DFT results

Compound & Space group & Method & Result \\
\hline
Cd1 Sb4 Se1 Tl4 & R3m & vdW-DF2 & wavenumber of the lowest-lying optical phonon at the Brillouin zone centre (negative if imaginary) 15.20 cm-1 \\
normal spinel magnesium aluminate & - & AM05 & computed bandgap energy 5.4 eV \\